When paraelectric BaAl2O4 (ε_biax = +2.4% in the (0001) plane, all other strains zero) is calculated with vdW-DF-cx, the calculated band gap is 3.90 eV. Measurements on unstrained BaAl2O4 (P63) find a band gap of 5.8 eV (approximate).
We ran HSE06+D3 on thiourea (CH4N2S) phase VI (space group Pnma) (at 1 gigapascals) and found that its calculated band gap is 4.46 eV.
When C2H12Ga2N2 (space group P21/c) (at 2 GPa) is calculated with DFT-LDA, the calculated band gap is 4.39 eV.
We ran rVV10 on C10H8N2S2 (space group P21/c) (at 2 gigapascals) and found that its calculated band gap is 2.39 eV.
We ran LAK on TiSiGe (space group Fdd2) (+3% uniaxial strain along [100]) and found that its calculated band gap is 0.00 eV.
When WMo2Te6 (space group C2/m) (+2.4% biaxial strain in the (001) plane) is calculated with r²SCAN, the calculated band gap is 0.00 eV.
We ran LDA+U on PdCuAsO (space group P4/nmm) ((001)-plane biaxial strain: +1.5%) and found that its calculated band gap is 0.00 eV.
When Ca2HgO3 (space group P-3m1) is calculated with GGA-PBEsol, the calculated band gap is 1.26 eV.